r²SCAN gives K on Ti's site in TiSi (Pnma) (rich limits set by the pure elements or spontaneous vacancies, ignoring other compounds) (remark: not checked against measurements) a solution energy (Ti-rich, K from bulk K) of 6.22 eV and a solution energy (Si-rich, K from bulk K) of 4.61 eV.
r²SCAN gives molybdenum-site zinc (ZnMo) in Mo₃Al (Pm3̄n) (rich limits from the elemental reference phases or the onset of spontaneous vacancy formation, neglecting secondary compound phases) (remark: not checked against measurements) a solution energy (Mo-rich, Zn from bulk Zn) of 1.64 eV and a solution energy (Al-rich, Zn from bulk Zn) of 1.30 eV.
r²SCAN gives Cr on W's site in W2C (P-31m) (remark: not checked against measurements) a solution energy (against bulk Cr and bulk W) of -0.06 eV.
r²SCAN gives interstitially incorporated Ag in amorphous In₂O₃ (defect charge +2, E_F at mid-gap, mean over cells (lowest-energy site in each)) (remark: not checked against measurements; a learned potential made the glass) a solution energy (against bulk Ag) of 0.48 eV and a solution energy (against a free Ag atom) of -2.40 eV.
r²SCAN predicts that Cr on Ti's site in TiAl3 (I4/mmm) (remark: not checked against measurements) has a solution energy (against bulk Cr and bulk Ti) of 1.31 eV.
optB86b-vdW on r2SCAN geometries gives silicon-site palladium (PdSi) in NbSi₂ (P6₂22) (remark: not checked against measurements) a solution energy (against bulk Pd and bulk Si) of 1.00 eV.
PBEsol on r2SCAN geometries predicts that titanium-site palladium (PdTi) in TiSi₂ (Cmcm) (rich limits from the elemental reference phases or the onset of spontaneous vacancy formation, neglecting secondary compound phases) (remark: not checked against measurements) has a solution energy (Ti-rich, Pd from bulk Pd) of 2.61 eV and a solution energy (Si-rich, Pd from bulk Pd) of 0.59 eV.
RPBE on r2SCAN geometries gives titanium-site platinum (PtTi) in TiB₂ (P6/mmm) (remark: not checked against measurements; may not be converged with the cell's size) a solution energy (against bulk Pt and bulk Ti) of 5.66 eV.
PBEsol on r2SCAN geometries predicts that interstitial Li in Ti3SiC2 (P63/mmc) (remark: not checked against measurements) has a solution energy (against bulk Li) of 1.31 eV.
RPBE on rescaled r2SCAN geometries gives interstitial O in MoSi2 (I4/mmm) (most stable site, O next to 2 Si and 2 Mo, O taken from O2 gas) (remark: not checked against measurements) a solution energy (without zero-point energy) of 1.44 eV and a solution energy (with zero-point energy from r2SCAN) of 1.49 eV.
PBEsol on r2SCAN geometries predicts that Co on Si's site in NiSi2 (Fm-3m) (rich limits set by the pure elements or spontaneous vacancies, ignoring other compounds) (remark: not checked against measurements) has a solution energy (Ni-rich, Co from bulk Co) of -0.90 eV and a solution energy (Si-rich, Co from bulk Co) of -0.22 eV.
PBEsol on r2SCAN geometries predicts that an extra Ir atom in amorphous ZnSnO3 (charge -1, Fermi level at mid-gap, mean over cells' lowest sites) (remark: not checked against measurements; a learned potential made the glass) has a solution energy (against bulk Ir) of 3.12 eV and a solution energy (against a free Ir atom) of -5.25 eV.
RPBE on rescaled r2SCAN geometries predicts that a bromine interstitial defect (Brᵢ) in Ti₅Si₃ (P6₃/mcm) (most stable position, Br coordination: 6 Ti, Br source: Br₂(g)) (remark: not checked against measurements) has a solution energy (without zero-point energy) of 0.32 eV and a solution energy (with zero-point energy from r2SCAN) of 0.35 eV.
r²SCAN predicts that aluminum-site chromium (CrAl) in PtAl₂ (Fm3̄m) (remark: not checked against measurements) has a solution energy (against bulk Cr and bulk Al) of 1.52 eV.
optB86b-vdW on r2SCAN geometries gives carbon-site beryllium (BeC) in Mo₂C (Pbcn) (rich limits from the elemental reference phases or the onset of spontaneous vacancy formation, neglecting secondary compound phases) (remark: not checked against measurements) a solution energy (Mo-rich, Be from bulk Be) of 1.45 eV and a solution energy (C-rich, Be from bulk Be) of 2.01 eV.
r2SCAN+rVV10 on rescaled r2SCAN geometries predicts that interstitial I in IrO2 (P42/mnm) (most stable site, I next to 3 O and 1 Ir, host Ir displaced off the lattice sites, I taken from HI with release of H2) (remark: not checked against measurements; the small cell strains the interstitial, raising its energy) has a solution energy (without zero-point energy) of 8.47 eV and a solution energy (with zero-point energy from r2SCAN) of 8.51 eV.
optB86b-vdW on r2SCAN geometries gives tantalum-site scandium (ScTa) in Ta₂C (P3̄m1) (remark: not checked against measurements) a solution energy (against bulk Sc and bulk Ta) of 0.46 eV.
optB86b-vdW on r2SCAN geometries gives rhodium-site silver (AgRh) in RhAl (Pm3̄m) (remark: not checked against measurements) a solution energy (against bulk Ag and bulk Rh) of 2.72 eV.
r2SCAN+rVV10 on r2SCAN geometries gives an extra germanium atom in phosphosilicate glass with a 1:8 P-to-Si ratio (defect charge +2, E_F at mid-gap, mean over cells (lowest-energy site in each)) (remark: not checked against measurements; the glass is a bond-switching model) a solution energy (against bulk Ge) of 2.75 eV and a solution energy (against a free Ge atom) of -1.31 eV.
r²SCAN gives an extra Co atom in amorphous Zr2Al2O7 (charge +2, Fermi level at mid-gap, mean over cells' lowest sites) (remark: not checked against measurements; a learned potential made the glass) a solution energy (against bulk Co) of 0.71 eV and a solution energy (against a free Co atom) of -3.91 eV.
RPBE on r2SCAN geometries gives interstitially incorporated Zn in amorphous Hf₄₁Si₁₁N₄₈ (seeded in the largest open-volume sites and relaxed, site-averaged) (remark: not checked against measurements; a learned potential made the glass) a solution energy (against bulk Zn) of 0.93 eV.
PBEsol on r2SCAN geometries predicts that hafnium-site titanium (TiHf) in HfC (Fm3̄m) (remark: not checked against measurements) has a solution energy (against bulk Ti and bulk Hf) of 0.56 eV.
r²SCAN predicts that an extra Pd atom in amorphous Si3N4 (charge +1, Fermi level at mid-gap, mean over cells' lowest sites) (remark: not checked against measurements; a learned potential made the glass; the guest binds to a flaw of the glass in some cells) has a solution energy (against bulk Pd) of 2.12 eV and a solution energy (against a free Pd atom) of -1.97 eV.
PBEsol on r2SCAN geometries predicts that Bi incorporated on the Al sublattice in Al3 Sc1 (Pm3̄m, No. 221) (remark: not checked against measurements) has a solution energy (against bulk Bi and bulk Al) of 1.53 eV.